Calculated properties

r2SCAN+rVV10 predicts that tetragonal VTe₄ (No. 124) has a crystal density of 6.32 g/cm^3, an energy above the convex hull of competing phases of 88 meV/atom and a cohesive energy of 3.20 eV/atom.